a mean-field microkinetic model on optB88-vdW//rev-vdW-DF2 (worse than guessing on published processes) predicts that the CpRh(η4-C4H6)/H₂ thermal ALD process for Rh on Rh(100) (doses: 10 Pa for 2 s then 100 Pa for 10 s, with 5 s purges) (remark: this model missed its lab check; the precursor already loosens a ligand as it lands; the model has no sink for the precursor's carbon, so any that stays limits growth; self-limited growth) has a net per-cycle Rh growth at 100 °C of 0.21 atoms/nm².